| Formula | Space group | System | experiment | Method | Remark | Result |
|---|---|---|---|---|---|---|
| 4H-zinc(II) sulfide | P63mc | under +1.8% shear between [0001] and [1-100] | unstrained ZnS (phase not stated): hole mass = 0.59 m_e | GLLB-SC | - | hole eff. mass (directional harmonic avg.) 0.445 m_e |
| BaZn7O8 | P3m1 | - | - | PBEsol | doubtful | hole eff. mass (directional harmonic avg.) 4.082 m_e |
| Ba5P2OSe | P4/mmm | - | - | PBEsol | - | hole eff. mass (directional harmonic avg.) 0.298 m_e; Hill shear modulus 23.08 GPa; Young's modulus (Voigt–Reuss–Hill average) 58.48 GPa; C11 87.17 GPa; C12 18.31 GPa |
| CsK2Cu3C6 | C2/m | - | - | PBEsol | - | hole eff. mass (directional harmonic avg.) 1.005 m_e |
| C6H4Br2O2Se | Pc | at p = 0.5 GPa | - | r2SCAN+D3(BJ)-ATM | doubtful | hole eff. mass (directional harmonic avg.) 4.713 m_e |
| LiFeBr2I2 | C2 | under biaxial strain of -1.5% in the (001) plane | - | vdW-DF2 | - | hole eff. mass (directional harmonic avg.) 2.111 m_e; largest atomic spin magnetic moment 3.532 Bohr magnetons |
| Mg2YSbO6 | R3 | under +3.6% shear between [0001] and [1-100] | - | r2SCAN | doubtful | hole eff. mass (directional harmonic avg.) 3.716 m_e |
| ordered KSbS0.5Se1.5 | P1 | at p = 8 GPa | - | r2SCAN | - | hole eff. mass (directional harmonic avg.) 0.506 m_e |
| ordered KTa0.5Nb0.5O3 | Cm | ε_[001] = +1%, uniaxial | - | PBEsol | doubtful | hole eff. mass (directional harmonic avg.) 1.562 m_e |
| Ge8H19AlCl2N2 | P21 | - | - | LDA | - | hole eff. mass (directional harmonic avg.) 1.549 m_e |
| Mg3MoN4 | Pmn21 | - | - | HSE06 | doubtful | hole eff. mass (directional harmonic avg.) 1.576 m_e |
| Cd6SSe2Te3 | Pmm2 | - | - | LDA | - | hole eff. mass (directional harmonic avg.) 0.110 m_e |
| BiNbO4 (bismuth niobate) | Cmc21 | ε_[100] = -2%, uniaxial | - | PBEsol | - | hole eff. mass (directional harmonic avg.) 1.566 m_e; strain energy 4.798 meV per atom; stress along the uniaxial loading direction (positive for tension) -5.429 GPa |
| ordered Mg0.25Zn0.75Se0.75Te0.25 | R3m | - | - | PBEsol | - | hole eff. mass (directional harmonic avg.) 0.255 m_e |
| LiNbO3-type zinc metagermanate | R3c | at p = 1.5 GPa | - | TASK | - | hole eff. mass (directional harmonic avg.) 2.449 m_e |
| ordered W0.5Mo0.5Se0.25Te1.75 | P3m1 | ε_[1-100] = -1%, uniaxial | - | HSE06 | doubtful | hole eff. mass (directional harmonic avg.) 1.426 m_e |